{"formula": "Al3GaSbPAs2", "sg": "Amm2", "xc": "PBEsol+D3", "volume per atom [Å3/atom]": 23}
{"formula": "Mg2Cd3HgS6", "sg": "Cm", "case": "Sb substituting for S (next to 3 Cd and 1 Mg), 1 in 18", "xc": "r2SCAN meta-GGA", "substitution energy E_sub [eV]": 3.2}
{"formula": "Co2RuZrB", "sg": "P4/mmm", "case": "neutral ruthenium on the cobalt site, vs. pure elements, 30 atoms/cell", "xc": "SevenNet-0 (machine-learned potential)", "formation energy E_f [eV]": -0.3}
{"formula": "Ni4AuS8", "sg": "F-43m", "case": "In substituting for Au, 1 in 4", "xc": "SevenNet-l3i5 (machine-learned potential)", "substitution energy E_sub [eV]": -0.5}
{"formula": "Co2RhFe3(110) surface", "sg": "P4/mmm", "case": "4.0 Å thick", "xc": "PBEsol+DMFT", "calculated band gap [eV]": 0.0}
{"formula": "TiSbSe4", "sg": "C2/m", "case": "2D slab, number of layers: 1", "xc": "rVV10", "electron work function [eV]": 5.8}
{"formula": "MgNa3HP2O8", "sg": "P-1", "case": "silicon on the phosphorus site, 1 out of 6", "xc": "MACE-MPA-0 (machine-learned potential)", "substitution energy E_sub [eV]": 0.6}
{"formula": "CSiGe2", "sg": "Pmn21", "xc": "HSE06 hybrid DFT", "calculated band gap [eV]": 0.0}